Calculated properties

* B2 rhodium aluminide (Pm-3m, #221), Zn-for-Rh substitution, 1 in 32: hybrid DFT (HSE06) (remark: doubtful) substitutional energy 3.38 eV
* C5 Ti2 V1 Zr2 (R-3m, #166), P-for-C substitution (next to 3 Ti and 3 Zr), 1 in 20: PET-OMAD-S (machine-learned potential) substitutional energy 0.40 eV
* Au1 Sr2 Zn5 (P21/m, #11), Li-for-Au substitution, 1 in 4: DFT (PBEsol) substitutional energy 1.39 eV
* Ga2 Mg2 Pt3 (R-3m, #166), In-for-Ga substitution, 1 in 14: DFT (r2SCAN) substitutional energy 0.49 eV
* Lu1 S2 Tl1 (R-3m, #166), Cd-for-Tl substitution, 1 in 7: WC (remark: doubtful: it includes the strain energy of another functional's geometry) substitutional energy 1.18 eV
* As2 B5 P2 Sb1 (Imm2, #44), Ga-for-B substitution (next to 2 As and 2 Sb), 1 in 25: DFT (r2SCAN) substitutional energy 1.26 eV
* Ir2 Mg1 Sc3 (P4/mmm, #123), Ca-for-Mg substitution, 1 in 4: MACE-MPA-0 (machine-learned potential) (remark: doubtful: it relaxed to a cell whose proportions differ from the given one's by over 8%) substitutional energy 0.69 eV
* Ta2WMo2Si3 (C2/c), Ti substituting for Ta, 1 in 8: DFT (PBEsol) substitutional energy -0.52 eV